Simulation summary

- Cs2IrOCl5 (Cmcm, orthorhombic), (001) surface, slab thickness = 17.3 Å: DFT (r2SCAN) surface energy 0.11 J/m2
- zeta-Ti4N3, (11-20) surface, slab thickness = 4.5 Å: DFT (PBEsol) work function 3.23 eV
- Zr3CoNi2Al3 (P-62m), (10-10) surface, 11.7 Å film: HSE12 work function 3.71 eV
- ZrTi3N2 (Amm2), neutral Ti-on-Zr antisite, 24-atom cell: DFT (PBEsol) density of states within about 0.4 eV of the Fermi level 0.538 states/eV per atom
- LaYAuZn (F-43m, cubic), Cu_Au defect, 1 out of 8: DFT (r2SCAN) density of states within about 0.4 eV of the Fermi level 0.801 states/eV per atom
- RuSe2 (Pa-3), neutral Ru-on-Se antisite, 24-atom cell, Se-rich: LAK (remark: doubtful: it includes the strain energy of another functional's geometry) formation energy 4.21 eV
- Mg9Si5 (P63/m), Ge substituting for Si (site 2 of 3), 1 in 10: optPBE-vdW density of states within about 0.4 eV of the Fermi level 0.108 states/eV per atom
- Sn4As3S (Cmmm, orthorhombic), neutral S_Sn defect (next to 5 As and 1 S), 32 atoms per supercell, pure elements as reference: DFT (PBEsol) formation energy 0.75 eV
- Mg6ZnGa (C2/m, monoclinic): DFT (r2SCAN) density of states within about 0.4 eV of the Fermi level 0.354 states/eV per atom
- BaInSnH (P3m1, trigonal), Si_In defect, 1 out of 9: hybrid DFT (HSE06) calculated widest gap near the Fermi level 0.411 eV, calculated gap between filled and empty levels 0.000 eV
- MgNi2Cu3 (R-3m, rhombohedral), (0001) surface, slab thickness = 12.5 Å: hybrid DFT (HSE06) (remark: doubtful: it includes the strain energy of another functional's geometry) surface energy 1.12 J/m2
- Cs2K2Zn4Sb3P (Cm): PET-MAD-S 1.6 (machine-learned potential) shear modulus (Hill average) 21.42 GPa, Young's modulus (Hill average) 51.69 GPa, highest zone-centre vibration of the computed cell 283.9 cm⁻¹, energy of mixing from CsKZn2Sb2 and CsKZn2P2 in the P-3m1 structure 27.87 meV/atom, Poisson's ratio (Hill average) 0.206, longitudinal speed of sound in a polycrystal 3.635 km/s
- Ti3NbFe2 (P4/mmm, tetragonal), (110) surface, slab thickness = 6.2 Å: DFT (PBEsol) work function 4.26 eV
- Ag3RhPt5 (Fmm2, orthorhombic): DFT (PBEsol) longitudinal speed of sound in a polycrystal 4.262 km/s, transverse speed of sound in a polycrystal 2.001 km/s, elastic Debye temperature 270.0 K
- Hf2ZrIrN (Cmcm, orthorhombic): GAM (remark: doubtful: it includes the strain energy of another functional's geometry) formation energy -0.77 eV/atom
- W2Mo2S7Te (Pm, monoclinic): r2SCAN+D3(BJ) lattice constant a 5.544 Å, lattice constant b 3.214 Å, lattice constant c 12.75 Å